Simulation summary

[DFT-PBEsol] MnTe (Cmcm, orthorhombic), -3% axial strain along [010] at fixed cross-section: density of states within about 0.4 eV of the Fermi level = 0.781 states/eV per atom, largest spin moment on one atom = 3.290 μB, energy relative to the unstrained cell = 6.814 meV/atom, uniaxial stress, positive in tension = -2.914 GPa; vs experiment: unstrained MnTe (NiAs type, P63/mmc): ordered moment 5 μB (for Mn)